Formula  Symmetry  Case  Theory  Remark  Result  measured
MnZnSe2  P3m1  -  LDA  doubtful: it includes the strain energy of another functional's geometry  formation energy -0.4 eV per atom  -
HfSTe  P3m1  -  r2SCAN+D3(BJ)  -  density of states within about 0.4 eV of the Fermi level 0.114 states/eV per atom  -
SnGe4SeTe4  Cm  I_Te (site 4 of 4), 1 in 12  LDA  doubtful: it includes the strain energy of another functional's geometry  substitution energy 0.0 eV  -
rock-salt ZrC  Fm-3m  neutral Zr interstitial, 32-atom cell, C-rich  SevenNet-0 (machine-learned potential)  -  formation energy 9.6 eV  -
monoclinic Cr5Te8  -  neutral V_Te (site 1 of 3), 26-atom cell, Te-rich  MACE-MPA-0 (machine-learned potential)  -  formation energy 1.7 eV  -
γ-AlH3  -  (010) surface, 7.3 Å film  PET-OMAD-S (machine-learned potential)  doubtful: the cells may differ in a second way, such as a distortion that only some of them made, so their differences needn't come from the stated change  surface energy 0.3 J/m²  -
ordered Sn0.25Si0.25Ge0.5  C2/m  -  MACE-MPA-0 (machine-learned potential)  -  volume 25 Å³ per atom  -
GaSe  -  Sn_Ga in a sheet, 1 in 18  LDA  -  work function 4.1 eV  -
Si2GeN4  P1  neutral V_N (site 9 of 16), 28-atom cell, from the pure elements  r2SCAN+rVV10  doubtful: it includes the strain energy of another functional's geometry  formation energy 4.7 eV  -
Mn2Pt3Ni3  P4mm  neutral Ni-on-Pt antisite (next to 4 Mn, 4 Ni and 4 Pt), 32-atom cell  PBEsol  -  mean outward shift of the defect site's first shell of neighbours -0.041 Å; largest shift of a host atom 0.056 Å  -
ordered Zn0.5Hg0.5Te  R3m  (11-20) surface, 6.8 Å film  PBE  -  computed band gap 1.0 eV  -
NbMo2SnS8  P-6m2  neutral S_Mo, 36-atom cell, from the pure elements  PET-MAD-S 1.6 (machine-learned potential)  doubtful: it includes the strain energy of another functional's geometry  formation energy 5.9 eV  -
rocksalt ScC  Fm-3m  (001) surface, 9.3 Å film  rVV10  -  surface energy 1.6 J/m²  -
CrSi  P213  (001) surface, 6.8 Å film  PBEsol  doubtful  surface energy 2.5 J/m²  -
TiHfCN  I-4m2  neutral V_C (next to 2 Hf and 4 Ti), 32-atom cell, from the pure elements  PBEsol  -  formation energy 0.9 eV  -
2H-Si0.5Ge0.5  -  (11-20) surface, 5.9 Å film, hydrogen-capped  HSE06@PBE  -  computed band gap 2.8 eV  Si0.5Ge0.5 (alloy, amorphous): optical gap 1.45 eV (film, hydrogenated a-Si,Ge:H, about 50 at.% Ge, glow discharge, Tauc plot)